First-principles data

compound  symmetry  case  functional  result
Fe2BaP2  I4/mmm  -  PET-OMAD-S (machine-learned potential)  arithmetic mean of the Voigt and Reuss shear moduli 54.01 GPa; E_VRH 131.8 GPa; elastic stiffness coefficient c11 183.2 GPa; elastic stiffness coefficient c12 61.34 GPa; elastic stiffness coefficient c13 45.06 GPa; elastic stiffness coefficient c33 88.10 GPa
AlPt3  Pm-3m  under uniaxial strain of -1.5% in the [111] direction  mBEEF  N(E) within ~0.2 eV of EF 0.564 states/eV per atom; mean Fermi velocity ⟨vF⟩ 4.079 10⁵ m/s; strain energy per atom 3.778 meV/atom; uniaxial normal stress (compression negative) -5.755 GPa
Zn3K6O  C2/m  -  DFT-PBEsol  E_f -0.18 eV/atom
Al4Cu2AgIr  P3m1  -  PET-OMat-S (machine-learned potential)  E_f -0.36 eV/atom